Formula; Symmetry; Case; Method; Formation energy [eV]
SnTe (stannous telluride); #166; neutral Sn-site vacancy, (0001) biaxial strain ε = +0.75%, 32-atom cell, Te-rich limit; PBEsol; 0.49